[DFT-PBE] Ga2AlP3 (Imm2), neutral H interstitial, 30-atom cell, from the pure elements (remark: doubtful: it includes the strain energy of another functional's geometry): formation energy = 2.2 eV
[DFT-PBE] (10-10) wurtzite indium monoarsenide surface (P6_3mc), 3.8-Å-thick slab: ionization energy = 5.1 eV; vs measured: InAs (F-43m): ionisation energy 5.42 eV